Compound	Space group	Case	Method	Remark	Core-level Ti 2p binding-energy shift (relative to Ti on Hf's site at charge 0) [eV]
HfZrO4	Pc	La on Zr's site next to Ti on Hf's site, polar orthorhombic phase, Hf and Zr in alternate (001) planes, charge -1, atom: Ti with 7 O at 1.85 to 2.42 Å, part of the defect	PBEsol ΔSCF on r²SCAN geometries	such values missed their lab check, which had only other elements	-0.31